Ca4PCl5 [C2/m] | GGA-PBEsol | Θ_D (elastic): 272.3 K
orthorhombic Ag2 Cd1 S2 Se2 Si1 [Fmm2] | GGA-PBEsol | direction-averaged hole mass m_h (harmonic mean): 0.631 m_0 | Hill shear modulus: 16.78 GPa | E_Hill: 46.23 GPa | VRH Poisson's ratio: 0.378 | polycrystalline longitudinal elastic wave velocity v_l: 4.059 km s⁻¹
LaYCu2Al6 [Amm2], on the lattice of LaYCu2In6 | r²SCAN | softest optical mode frequency at q = 0 (negative if unstable): 46.48 cm-1
WPt5 [P-62m], at 4.5 GPa | EAM (force field) | average volume per atom: 15 Å³/atom
monoclinic Hg3 Te4 Zn1 [Pm], -3.6% uniaxial strain along [100] | GGA-PBEsol | strain energy: 8.446 meV atom⁻¹ | uniaxial stress σ (positive in tension): -2.247 GPa
tetragonal As1 Ca2 Na2 P1 [P-4m2] | GGA-PBEsol (remark: doubtful) | direction-averaged hole mass m_h (harmonic mean): 2.369 m_0
tetragonal Al5 Cu1 Ta2 [P4/mmm] | r²SCAN | E_f: -0.2 eV atom⁻¹
rhombohedral Lu2 S1 Te1 [R3m] | HSE | density of states within about 0.2 eV of the Fermi energy: 0.135 states/eV per atom | Hill shear modulus: 52.67 GPa | E_Hill: 130.9 GPa | elastic modulus C11: 140.9 GPa | elastic modulus C12: 44.45 GPa | elastic modulus C13: 61.57 GPa
trigonal Ge2 Pb1 Se1 Te2 [P3m1] | r2SCAN+rVV10 | average volume per atom: 28 Å³/atom
rhombohedral Be1 Hg1 S2 [R3m] | PET-MAD-S 1.6 (machine-learned potential) | average volume per atom: 20 Å³/atom
cubic Cu1 In1 Pt1 Ti1 [F-43m] | LAK | E_f: -0.5 eV atom⁻¹
trigonal Cd5 Hg1 S5 Se1 [P3m1] | DD-RSH-CAM | theoretical bandgap: 1.6 eV
rhombohedral Pb5 Pt6 Sn1 [R32] | GGA-PBEsol | average volume per atom: 22 Å³/atom
monoclinic Bi3 Cs4 N4 Sb1 [Cm] | r²SCAN | average volume per atom: 38 Å³/atom
tetragonal B2 Cu1 Pt1 Rh4 Sc2 [I4/mmm] | HSE | average volume per atom: 14 Å³/atom
Heusler YPd2Sn | SOGGA | theoretical bandgap: 0.0 eV [observed: band gap 0 eV (D0_3 (BiF3 type), a metal, no gap)]